First-principles data

r2SCAN+rVV10 predicts that a shorted Hf<sub>0.5</sub>Zr<sub>0.5</sub>O<sub>2</sub> FeCAP (Pca21 phase, (001) orientation) with CoAl(110) on both sides (8 cation planes thick, ordered alloy, CsCl-type CoAl strained to fit the film, abrupt single-domain model, polarization counted from cubic fluorite, polarized from bottom to top, with one O vacancy in the outermost layer at the bottom interface, one per 79 Å², neutral cell, planes counted from the interface that the polarization points away from) (remark: not checked against measurements; the electrode is strained by up to 6.9%) has a PDOS of cation plane 1 at the Fermi level of 0.053 per eV per cation, a PDOS of cation plane 2 at the Fermi level of 0.0027 per eV per cation, a PDOS of cation plane 3 at the Fermi level of 0.00016 per eV per cation, a PDOS of cation plane 4 at the Fermi level of 1.4e-05 per eV per cation, a PDOS of cation plane 5 at the Fermi level of 2.6e-05 per eV per cation and a PDOS of cation plane 6 at the Fermi level of 0.00037 per eV per cation. PBEsol on HSE06 geometries predicts that the Ti<sub>Hf</sub> defect in ferroelectric orthorhombic HfO<sub>2</sub> (charge -2, spin 1, about C1 symmetry, nucleus: Hf with 7 O at 2.06 to 2.22 Å, 3.45 Å from the atom with the most spin) (remark: the electron may be partly the host's own) has a spin-up minus spin-down electron count in the atom's Voronoi cell of 0.021 electrons. PBEsol on r2SCAN geometries gives vacancy-mediated migration of Sb in Al<sub>3</sub>Sc in #221 (on Al's site, paired with a vacancy of Al) (remark: not checked against measurements) a solute–vacancy binding energy (positive = attractive) of 0.47 eV. PBEsol ΔSCF on r2SCAN+rVV10 geometries gives a C atom (bonded to 3 H and Si; C-Si 1.84 Å; one of 2 alike) of intact adsorbed SiMe3(NMe2) on bare (10-10) face of beta-Si<sub>3</sub>N<sub>4</sub> (coverage 0.76 per nm²) (remark: not checked against measurements; a bond of the surface opens) a C 1s core-level shift (CLS) from the C site with 3 H and one Si as nearest neighbors in an isolated DMATMS molecule of 0.24 eV.